Computed values

Q: What does r2SCAN meta-GGA give for BaCrN3 (space group Cmcm)?
A: The Js is 0.15 T and the spin polarisation at the Fermi level is 81 %.

Task: estimate the r2SCAN meta-GGA result for Y3Co7Zn2 (space group R-3m).
Answer: Js 0.57 T and spin polarisation at the Fermi level -39 %

Task: estimate the r2SCAN meta-GGA result for Cu6InO8 (space group Fm-3m).
Answer: Js 0.055 T and spin polarisation at the Fermi level 4 %

Q: What does r2SCAN+U give for Co2V3W(PO4)6 (space group P1)?
A: The Js is 0.026 T.

Q: What does r2SCAN+U give for MnPdRuO6 (space group C2/c)?
A: The Js is 0.12 T.

Task: estimate the r2SCAN meta-GGA result for Pu(PO4)F (space group Pnma).
Answer: Js 0.49 T

Task: estimate the r2SCAN meta-GGA result for matlockite-type europium fluorobromide.
Answer: Js 1.26 T

Task: estimate the r2SCAN+U result for CrSnIrO6 (space group P42nm).
Answer: Js 0.12 T

Q: What does r2SCAN meta-GGA give for Ba5Mg (space group P4/mmm)?
A: The Js is 0.001 T and the spin polarisation at the Fermi level is -29 %.

Task: estimate the r2SCAN meta-GGA result for MnFePd6 (space group P4/mmm).
Answer: Js 0.93 T and spin polarisation at the Fermi level -45 %

Q: What does r2SCAN meta-GGA give for MnFe3Si8 (space group P4/mmm)?
A: The Js is 0.094 T and the spin polarisation at the Fermi level is 8 %.

Task: estimate the r2SCAN meta-GGA result for Sc3Co2Ni (space group P4/mmm).
Answer: Js 0.11 T and spin polarisation at the Fermi level 42 %